Simulation summary

According to r2SCAN, Ti2VAg (P42/mmc) has a crystal density of 6.702 g/cm3, a mean NN distance of 2.556 Å, a unit-cell parameter a of 5.022 Å, a c-axis lattice parameter of 5.002 Å and an average Ag-site bond length (12 nearest neighbors) of 2.804 Å.